Compound & Space group & System & Method & Result \\
\hline
Al$_2$Fe$_3$Si & P6$_3$/mmc & - & PBEsol+DMFT & calculated bandgap energy 0.00 eV \\
LaO$_6$Sc$_2$Y & Pmn2$_1$ & neutral missing lanthanum atom, 40-atom cell & vdW-DF & net magnetic moment of the simulation cell (spin only) 3 μB; maximum site-projected spin moment 0.612 μB \\
Ir$_2$Sn & Pnma & - & SCAN & N(E) within ~0.4 eV of E$_F$ 0.479 states/eV per atom \\
Nb & Im-3m & Pd substituting for Nb, 1 in 32 & DFT (PBEsol) & energy of substitution -0.76 eV \\